First-principles data

* baddeleyite-type hafnium(IV) oxide, complex of Ti incorporated on the Hf sublattice and a vacant O site (TiHf–VO), charge -2, spin 1, on the O site with 4 Hf at a mean 2.20 Å, about C1 symmetry, nucleus: Hf with 6 O at 2.05 to 2.26 Å, 3.25 Å from the atom with the most spin: DD-PBE0 on HSE06 geometries (remark: hardly checked against measurements for such a metal; the isotropic part lacks core polarization) Hf-177 isotropic HFCC -8.19 MHz, ¹⁷⁷Hf anisotropic hyperfine parameter b (A∥ = a + 2b) 0.91 MHz
* HfSiO4 in I41/amd, B on Si's site, charge 0, spin 1/2, about Cs symmetry, nucleus: Hf with 8 O at 2.06 to 2.30 Å, 2.3 Å from the atom with the most spin: DD-PBE0 on HSE06 geometries (remark: the isotropic part lacks core polarization) Hf-177 isotropic HFCC -11.3 MHz, ¹⁷⁷Hf anisotropic hyperfine parameter b (A∥ = a + 2b) -0.74 MHz